DFT results

formula & symmetry & system & method & WF [eV] \\
\hline
Ag6Au3Cd2 & P-1, #2 & (103) surface & r2SCAN meta-GGA & 4.5 \\
Heusler Co2TiGe & - & (211) surface & r2SCAN meta-GGA & 3.9 \\
CeCu2Ge2 & I4/mmm, #139 & (112) surface & r2SCAN meta-GGA & 4.1 \\
TaSn2 & Fddd & (001) surface & r2SCAN meta-GGA & 4.3 \\
La5Al2 & Ibam, #72 & (110) surface & r2SCAN meta-GGA & 3.0 \\
LuRuB2 & Pnma & (100) surface & DFT (PBEsol) & 3.0 \\
Y2NiRh4B4 & Fmmm & (010) surface, no spin & r2SCAN meta-GGA & 3.3 \\
Zr5Sn3C & P6_3/mcm, #193 & (21-30) surface & DFT (PBEsol) & 4.4 \\
Ni2In3 & P-3m1, #164 & (11-20) surface, no spin & r2SCAN meta-GGA & 4.5 \\
Sr2Rh3Ge & R-3m, #166 & (10-11) surface & r2SCAN meta-GGA & 2.5 \\
Ti4WIr3 & I4/mmm, #139 & (100) surface & r2SCAN meta-GGA & 4.6 \\
TbFeSi2 & P2_1/m, #11 & (100) surface, another cut & r2SCAN meta-GGA & 3.0 \\